MgPbSSe [#160] / GGA-PBE / lattice constant a: 4.036 Å / lattice constant c: 20.30 Å / density: 5.961 g/cm³ / mean distance to the nearest neighbour: 2.796 Å
ordered CdSe0.625Te0.375 [#156] / PET-OMat-S (machine-learned potential) / volume: 32.3 Å³/atom
ordered Sn0.5Ge0.5 [#186] / r²SCAN / volume: 28.8 Å³/atom
W3Hf4MoSi8 [#6] / r²SCAN (remark: doubtful: it relaxed to a cell whose proportions differ from the given one's by over 8%) / volume: 15.5 Å³/atom
Fe4Co3Ni [#123], +1.5% uniaxial strain along [110] / PW91 / net magnetic moment: 2.12 μB/atom
β-Sn [#141] / WC / density of states within about 0.2 eV of the Fermi level: 0.471 states/eV per atom / mean Fermi velocity: 12.84 10⁵ m/s
SnSSe, two-dimensional (2D) nanosheet, +1.2% uniaxial strain along a shortest lattice vector / optB88-vdW / mean electron effective mass: 0.36 m_e
SnHfO3 [R-3], +1.5% biaxial strain in the (0001) plane / DFT-LDA / hole mass (harmonic mean over directions): 0.639 m_e / energy relative to the unstrained cell: 4.440 meV/atom / mean in-plane stress, positive in tension: 2.977 GPa